Computed values

crystal  system  method  remark  result
solution equilibrium [Ru(H2O)6]^3+ + C2H3O3^- <=> [Ru(C2H3O3)(H2O)4]^2+ + 2 H2O with water as the solvent  ligand, in any protonation state: glycolate  ωB97M-V/SMD//B3LYP-D4 with no outer waters  this method missed its lab check; the method's mean absolute error on like measurements is 8.1 log units  lg K for complex formation at 25 °C 14.1; standard molar Gibbs energy of reaction at 25 °C -80.4 kJ mol⁻¹
the aqueous equilibrium [Pd(H2O)4]²⁺ + NH2OH ⇌ [Pd(NH2OH)(H2O)3]²⁺ + H2O  ligand, in any protonation state: hydroxylamine  ωB97M-V/SMD//B3LYP-D4 with 12 explicit outer waters  this method missed its lab check; the method's mean absolute error on like measurements is 1.8 log units; a structure keeps a stray imaginary mode  lg K for complex formation at 25 °C 9.9; standard molar Gibbs energy of reaction at 25 °C -56.4 kJ mol⁻¹
reaction of [Cd(H2O)7]²⁺ with H2PO4⁻ in water to give [Cd(H2PO4)(H2O)5]⁺ and 2 H2O  ligand, in any protonation state: phosphate  r2SCAN-D4/SMD//B3LYP-D4 with 12 explicit outer waters  the same calculation in ωB97M-V/SMD missed its lab check; the method's mean absolute error on like measurements is 1.9 log units  lg K for complex formation at 25 °C 2.5
the aqueous equilibrium [Fe(NH3)5(H2O)]²⁺ + NH3 ⇌ [Fe(NH3)6]²⁺ + H2O  -  r2SCAN-D4/SMD//B3LYP-D4 with no outer waters  the same calculation in ωB97M-V/SMD missed its lab check; the method's mean absolute error on like measurements is 8.8 log units  lg K for complex formation at 25 °C 1.4
formation of [Zn(CH3O3S)(H2O)5]⁺ from [Zn(H2O)6]²⁺ and CH3O3S⁻ with release of H2O in aqueous solution  ligand, in any protonation state: methanesulfonate  PBE0-D3(BJ)/SMD//B3LYP-D4 with 12 explicit outer waters  the same calculation in ωB97M-V/SMD missed its lab check; the method's mean absolute error on like measurements is 2.2 log units  lg K for complex formation at 25 °C 1.1
[InF5(H2O)]²⁻(aq) + F⁻(aq) ⇌ [InF6]³⁻(aq) + H2O  -  PBE0-D3(BJ)/SMD//B3LYP-D4 with no outer waters  the same calculation in ωB97M-V/SMD missed its lab check; the method's mean absolute error on like measurements is 8.8 log units  lg K for complex formation at 25 °C 7.4
C3H10N2 binding to [In(H2O)6]³⁺ in water (giving [In(C3H11N2)(OH)(H2O)4]³⁺ + H2O)  ligand, in any protonation state: 1,3-diaminopropane  PBE0-D3(BJ)/SMD//B3LYP-D4 with no outer waters  the same calculation in ωB97M-V/SMD missed its lab check; the method's mean absolute error on like measurements is 8.8 log units  lg K for complex formation at 25 °C 16.9
complexation reaction [Cu(H2O)4]⁺ + C2H2O2S²⁻ → [Cu(C2H2O2S)(H2O)2]⁻ + 2 H2O in water  ligand, in any protonation state: thioglycolate  LC-ωPBE-D3(BJ)/SMD//B3LYP-D4 with no outer waters  the same calculation in ωB97M-V/SMD missed its lab check; the method's mean absolute error on like measurements is 8.8 log units  lg K for complex formation at 25 °C 23.8
the aqueous equilibrium [Zn(H2O)6]²⁺ + C2H6O2 ⇌ [Zn(C2H6O2)(H2O)4]²⁺ + 2 H2O  ligand, in any protonation state: ethylene glycol  r2SCAN-D4/SMD//B3LYP-D4 with 12 explicit outer waters  the same calculation in ωB97M-V/SMD missed its lab check; the method's mean absolute error on like measurements is 1.9 log units  lg K for complex formation at 25 °C 1.6
[Y(HO2)2(H2O)5]⁺(aq) + HO2⁻(aq) ⇌ [Y(HO2)3(H2O)3](aq) + 2 H2O  ligand, in any protonation state: peroxide  PBE0-D3(BJ)/SMD//B3LYP-D4 with 12 explicit outer waters  the same calculation in ωB97M-V/SMD missed its lab check; the method's mean absolute error on like measurements is 2.2 log units  lg K for complex formation at 25 °C 5.9
the aqueous equilibrium [HfCl(H2O)7]³⁺ + Cl⁻ ⇌ [HfCl2(H2O)5]²⁺ + 2 H2O  -  PBE0-D3(BJ)/SMD//B3LYP-D4 with 12 explicit outer waters  the same calculation in ωB97M-V/SMD missed its lab check; the method's mean absolute error on like measurements is 2.2 log units  lg K for complex formation at 25 °C 3.2
aqueous equilibrium [Al(H2O)6]³⁺ + C6H6NO6³⁻ ⇌ [Al(C6H6NO6)(H2O)2] + 4 H2O  ligand, in any protonation state: nitrilotriacetate  ωB97M-V/SMD//B3LYP-D4 with no outer waters  this method missed its lab check; the method's mean absolute error on like measurements is 8.1 log units  lg K for complex formation at 25 °C 46.5; standard molar Gibbs energy of reaction at 25 °C -265.6 kJ mol⁻¹
the aqueous equilibrium [TiF5(H2O)]²⁻ + F⁻ ⇌ [TiF6]³⁻ + H2O  -  PBE0-D3(BJ)/SMD//B3LYP-D4 with no outer waters  the same calculation in ωB97M-V/SMD missed its lab check; the method's mean absolute error on like measurements is 8.8 log units  lg K for complex formation at 25 °C 5.9
reaction of [Cu(H2O)6]²⁺ with C3H2O4²⁻ in water to give [Cu(C3H2O4)(H2O)3] and 3 H2O  ligand, in any protonation state: malonate  r2SCAN-D4/SMD//B3LYP-D4 with no outer waters  the same calculation in ωB97M-V/SMD missed its lab check; the method's mean absolute error on like measurements is 8.8 log units  lg K for complex formation at 25 °C 21.0
NH2OH binding to [Bi(H2O)8]³⁺ in water (giving [Bi(NH2OH)(H2O)7]³⁺ + H2O)  ligand, in any protonation state: hydroxylamine  ωB97M-V/SMD//B3LYP-D4 with no outer waters  this method missed its lab check; the method's mean absolute error on like measurements is 8.1 log units  lg K for complex formation at 25 °C 3.2; standard molar Gibbs energy of reaction at 25 °C -18.1 kJ mol⁻¹
substitution of NH2OH for H2O in aqueous [Mn(H2O)6]²⁺ to form [Mn(NH2OH)(H2O)5]²⁺  ligand, in any protonation state: hydroxylamine  ωB97M-V/C-PCM//B3LYP-D4 with no outer waters  the same calculation in ωB97M-V/SMD missed its lab check  lg K for complex formation at 25 °C 0.8
[Ga(H2O)6]^3+ + HS^- <=> [Ga(HS)(H2O)5]^2+ + H2O (aqueous)  ligand, in any protonation state: sulfide  DLPNO-CCSD(T)/CBS//B3LYP-D4 plus ωB97M-V/SMD solvation with no outer waters  the same calculation in ωB97M-V/SMD missed its lab check; the method's mean absolute error on like measurements is 9.5 log units  lg K for complex formation at 25 °C 19.7
formation of [Fe(C2H2N3)(H2O)5]⁺ from [Fe(H2O)6]²⁺ and C2H2N3⁻ with release of H2O in aqueous solution  ligand, in any protonation state: 1,2,4-triazole  ωB97M-V/SMD//B3LYP-D4 with 12 explicit outer waters  this method missed its lab check; the method's mean absolute error on like measurements is 1.8 log units  lg K for complex formation at 25 °C 4.8; standard molar Gibbs energy of reaction at 25 °C -27.5 kJ mol⁻¹
[In(H2O)6]^3+ + C3H6NO2^- <=> [In(C3H7NO2)(OH)(H2O)4]^2+ + H2O (aqueous)  ligand, in any protonation state: β-alaninate  ωB97M-V/SMD//B3LYP-D4 with no outer waters  this method missed its lab check; the method's mean absolute error on like measurements is 8.1 log units  lg K for complex formation at 25 °C 19.2; standard molar Gibbs energy of reaction at 25 °C -109.7 kJ mol⁻¹
solution equilibrium [Al(H2O)6]^3+ + C3H5O3^- <=> [Al(C3H5O3)(H2O)4]^2+ + 2 H2O with water as the solvent  ligand, in any protonation state: L-lactate  PBE0-D3(BJ)/SMD//B3LYP-D4 with 12 explicit outer waters  the same calculation in ωB97M-V/SMD missed its lab check; the method's mean absolute error on like measurements is 2.2 log units  lg K for complex formation at 25 °C 6.6
[In(H2O)6]^3+ + C7H5O2^- <=> [In(C7H5O2)(H2O)5]^2+ + H2O (aqueous)  ligand, in any protonation state: benzoate  r2SCAN-D4/SMD//B3LYP-D4 with no outer waters  the same calculation in ωB97M-V/SMD missed its lab check; the method's mean absolute error on like measurements is 8.8 log units  lg K for complex formation at 25 °C 13.1
formation of [In(NO3)3(H2O)3] from [In(NO3)2(H2O)4]⁺ and NO3⁻ in aqueous solution with loss of H2O  ligand, in any protonation state: nitrate  ωB97M-V/SMD//B3LYP-D4 with 12 explicit outer waters  this method missed its lab check; the method's mean absolute error on like measurements is 1.8 log units; a species may have a lower form  lg K for complex formation at 25 °C -1.1; standard molar Gibbs energy of reaction at 25 °C 6.1 kJ mol⁻¹
ligand-exchange equilibrium [Sn(NH3)(H2O)5]²⁺ + NH3 ⇌ [Sn(NH3)2(H2O)2]²⁺ + 3 H2O in water  -  PBE0-D3(BJ)/SMD//B3LYP-D4 with no outer waters  the same calculation in ωB97M-V/SMD missed its lab check; the method's mean absolute error on like measurements is 8.8 log units  lg K for complex formation at 25 °C 8.4
ligand exchange [Cu(H2O)4]⁺ + NH2OH → [Cu(NH2OH)(H2O)3]⁺ + H2O in water  ligand, in any protonation state: hydroxylamine  DLPNO-CCSD(T)/CBS//B3LYP-D4 plus ωB97M-V/SMD solvation with no outer waters  the same calculation in ωB97M-V/SMD missed its lab check; the method's mean absolute error on like measurements is 9.5 log units  lg K for complex formation at 25 °C 6.2
[Co(H2O)6]^3+ + C6H4N3^- <=> [Co(C6H4N3)(H2O)5]^2+ + H2O (aqueous)  ligand, in any protonation state: benzotriazole  r2SCAN-D4/SMD//B3LYP-D4 with 12 explicit outer waters  the same calculation in ωB97M-V/SMD missed its lab check; the method's mean absolute error on like measurements is 1.9 log units; a ligand is largely a radical, so the oxidation state is only formal; a species' energy may be somewhat high, as it was relaxed in another filling of its open shell  lg K for complex formation at 25 °C -5.6
[Fe(H2O)6]^3+ + C7H5N2^- <=> [Fe(C7H6N2)(OH)(H2O)4]^2+ + H2O (aqueous)  ligand, in any protonation state: benzimidazole  r2SCAN-D4/SMD//B3LYP-D4 with no outer waters  the same calculation in ωB97M-V/SMD missed its lab check; the method's mean absolute error on like measurements is 8.8 log units  lg K for complex formation at 25 °C 28.0
reaction [Cu(CN)(H2O)3] + CN⁻ ⇌ [Cu(CN)2(H2O)2]⁻ + H2O in aqueous solution  ligand, in any protonation state: cyanide  r2SCAN-D4/SMD//B3LYP-D4 with 12 explicit outer waters  the same calculation in ωB97M-V/SMD missed its lab check; the method's mean absolute error on like measurements is 1.9 log units  lg K for complex formation at 25 °C 12.2